When a neutral missing Na atom (4-fold site) in Na2HOBr (P21/m) (30-atom supercell) is calculated with DFT (r2SCAN), the average displacement of first-nearest-neighbor atoms away from the defect site is -0.171 Å and the maximum host-atom displacement is 0.590 Å.

When neutral antisite In on the Sr sublattice in Sr2Pt4Zn3In (P-4m2) (30-atom supercell) is calculated with DFT (r2SCAN), the average displacement of first-nearest-neighbor atoms away from the defect site is -0.030 Å and the maximum host-atom displacement is 0.123 Å.